Computed values

[LDA] CdZn7S8 in Pm, P substituting for S (site 6 of 8), 1 in 16 (remark: doubtful: it includes the strain energy of another functional's geometry): substitution energy E_sub = 2.37 eV
[PBEsol] Be2SnSiAs4 in I-4: E_f = -0.17 eV/atom
[r2SCAN] ScY₂N₃ in Cmc2₁, neutral Y vacancy (VY), 36-atom cell: mean outward NN displacement Δr around the defect = 0.220 Å, largest host-atom relaxation distance = 0.318 Å
[r2SCAN+rVV10] Pd₂Te(001) in I4/mmm, 12.3 Å film: average DOS within approximately ±0.2 eV of the Fermi level = 0.526 states/eV per atom
[HSE06] Ga₃PdSc₂(101̄0) in P6₃/mmc, 13.7 Å film: WF = 3.50 eV
[HSE06] ordered Cs₀.₅Rb₀.₅Ag₃Te₂ in C2/m: bulk modulus = 9 GPa
[r2SCAN+D3(BJ)-ATM+SOC] PtRuTa₂(100) in I4/mmm, 6.1 Å film: average DOS within approximately ±0.2 eV of the Fermi level = 1.023 states/eV per atom
[PBEsol] Ba2MgMoO6 in Fm-3m, Ca substituting for Mg, 1 in 4: substitution energy E_sub = 0.04 eV